DFT results

| crystal | system | functional | remark | result |
|---|---|---|---|---|
| amorphous SiO2 with 4.1 nm⁻² Si-CH3 | one impact of a neutral 25 eV Kr atom, incident along the normal, aimed at a point 0.1 Å from the highest Si atom, on a line that passes 1.28 Å from H 1.7 Å above the top and 1.40 Å from C 0.8 Å above the top, slab at 0 K, depths below the host's highest atom, negative above it | r²SCAN molecular dynamics | the total energy wasn't well conserved; one trajectory, not a mean; a learned potential made the glass | kinetic energy of the target slab 50.8 fs into the simulation 6.10 eV; kinetic energy of the target slab 82.3 fs into the simulation 12.39 eV; kinetic energy of the target slab 163.6 fs into the simulation 9.93 eV; kinetic energy of the target slab 199.9 fs into the simulation 9.47 eV; kinetic energy of the target slab 234.9 fs into the simulation 9.03 eV; kinetic energy of the target slab 302.2 fs into the simulation 9.25 eV |
| unsupported 8-cation-layer HfO2 (011) slab cleaved from the centrosymmetric orthorhombic Pbcn phase | indexed on a 4.9 × 5.7 × 5.2 Å cell, with 2 H2O taken up on each face per 38 Å² cell | r²SCAN+rVV10 | not checked against measurements; sensitive to the arrangement of H; the k-mesh can miss a band edge | bulk-based electron affinity of the surface with the higher vacuum level 2.20 eV; electron affinity (EA) based on the bulk conduction band edge, on the side where the vacuum level is lower 2.16 eV |